Q: What does hybrid DFT (HSE06) give for Mn on Ga's site next to a vacancy of N in wurtzite GaN (space group P63mc) (charge +2, spin 3/2, about Cs symmetry, nucleus: Ga with 3 N at 1.89 to 1.90 Å, 3.48 Å from the atom with the most spin, mean of 2 alike) (remark: may be spin-contaminated; the isotropic part lacks core polarization)?
A: The ⁶⁹Ga isotropic hyperfine coupling is -24.7 MHz and the anisotropic part (A∥ − a_iso)/2 of the ⁶⁹Ga hyperfine interaction is -8.50 MHz.

Q: What does r2SCAN on HSE06 geometries give for a niobium dopant on a gallium site (Nb(Ga)) in beta-Ga2O3 (space group C2/m) (charge +1, spin 1/2, on the Ga site with 6 O at a mean 2.00 Å, about Cs symmetry, nucleus: Ga with 4 O at 1.82 to 1.90 Å, 3.38 Å from the atom with the most spin) (remark: the isotropic part lacks core polarization; in a test radical the isotropic part was over 25% off the all-electron value)?
A: The ⁶⁹Ga isotropic hyperfine coupling is 9.89 MHz and the anisotropic part (A∥ − a_iso)/2 of the ⁶⁹Ga hyperfine interaction is 0.54 MHz.

Q: What does r2SCAN on HSE06 geometries give for the selenium-vacancy pair (Se(As)–V(Ga)) in zinc-blende GaAs (space group F-43m) (charge -1, spin 1/2, about Cs symmetry, nucleus: Ga with 4 As at 2.46 to 2.50 Å, 2.47 Å from the atom with the most spin, mean of 2 alike) (remark: probably depends on the cell's size; the isotropic part lacks core polarization; in a test radical the isotropic part was over 25% off the all-electron value)?
A: The ⁶⁹Ga isotropic hyperfine coupling is 25.2 MHz and the anisotropic part (A∥ − a_iso)/2 of the ⁶⁹Ga hyperfine interaction is 9.73 MHz.

Task: estimate the DD-PBE0 on HSE06 geometries result for Si on Ga's site next to Te on P's site in zinc-blende GaP (space group F-43m) (charge +1, spin 1/2, about C3v symmetry, nucleus: Ga with 4 P at 2.35 to 2.37 Å, 3.35 Å from the atom with the most spin, mean of 3 alike) (remark: this charge is never the stable one; the isotropic part lacks core polarization).
Answer: ⁶⁹Ga isotropic hyperfine coupling 72.2 MHz and anisotropic part (A∥ − a_iso)/2 of the ⁶⁹Ga hyperfine interaction 0.90 MHz